{"formula": "gas-phase protolysis Al(N(CH3)2)3 + HCl → Al(N(CH3)2)2Cl + HN(CH3)2", "xc": "ωB97X-D3(BJ)", "R_Al–N (reacting bond in reactant 1) [Å]": 1.78, "BO_Mayer(Al–N) of the reacting bond in reactant 1": 1.11, "net charge on the Al atom in reactant 1 by Hirshfeld partitioning [e]": 0.58, "length of the hydrogen–chlorine bond that reacts in the second reactant [Å]": 1.28, "Mayer bond order in reactant 2 of the H–Cl bond involved in the reaction": 0.99}
{"formula": "gaseous Al(iPr-amd)I2", "case": "iPr-amd: N,N'-diisopropylacetamidinate", "xc": "PBE0-D3(BJ)", "Al–N distance, centre to ligand [Å]": 1.893, "Al–I distance, centre to ligand [Å]": 2.496, "intrinsic atomic orbital charge of the central Al atom [e]": 0.74, "Bader charge on the central Al [e]": 2.34}
{"formula": "gaseous Al(N(CH3)2)I2", "xc": "PBE0-D3(BJ)", "Al–N distance, centre to ligand [Å]": 1.758, "Al–I distance, centre to ligand [Å]": 2.464, "intrinsic atomic orbital charge of the central Al atom [e]": 0.72, "Bader charge on the central Al [e]": 2.26}
{"formula": "third transition state in the aqueous cleavage of the Al-N bond of Al(OH)2(H2O)-NHAl(OH)2(H2O) (a cluster model of AlN) by HF2⁻ with NH4⁺", "case": "3 further explicit waters, etchant at 1 mol/L, its parts already together, a path on which the metal first binds the new group; at this point: Al-N breaks", "xc": "B3LYP-D4/C-PCM", "Al–N(leaving group) distance [Å]": 3.201, "imaginary frequency magnitude [cm^-1]": 140}